With SevenNet-0 (machine-learned potential), we obtain for NiW2 (space group No. 225) (remark: doubtful: the cell is unstable against strain in DFT) an elastic modulus C11 of 252.5 GPa, an elastic modulus C12 of 217.5 GPa and an elastic modulus C44 of -77.33 GPa.
Calculations on Au3In5Sn3Sb (space group No. 38) with MACE-MPA-0 (machine-learned potential) (remark: without LO-TO splitting) yield a highest phonon wavenumber at q = 0 (without LO–TO splitting) of 128 1/cm.
Calculations on ordered Cd0.5Zn0.5O (space group No. 156) ((0001) plane strained biaxially by -1.5%) with r²SCAN yield a strain energy of 2.899 meV/atom and an average in-plane stress (tensile positive) of -2.229 GPa.
Calculations on CuNbO3 (space group No. 167) with r²SCAN yield a lattice parameter a of 5.184 angstrom, a c-axis length of 14.22 angstrom, a mass density of 6.155 g/cm³, an average nearest-neighbor distance of 1.983 angstrom and a closest interatomic contact involving copper of 1.978 angstrom.
Calculations on Mo3FeN4 (space group P2/m) (+3% uniaxial strain along [010]) with GGA-PBE yield a net spin moment of 0.31 μB per atom.
With optB88-vdW, we obtain for ordered WS0.5Se1.5 (space group No. 164) a calculated band gap Eg of 0.72 eV.
Calculations on NaRuO2 (space group R-3m) (-4.5% uniaxial strain along [0001], other dimensions held) with RPBE yield a net spin moment of 0.25 μB per atom.
Calculations on ZrSiGe2 (space group No. 156) with WC yield a DOS near EF (about ±0.2 eV) of 0.491 states/eV per atom and an average electron speed at the Fermi level of 2.056 10⁵ m/s.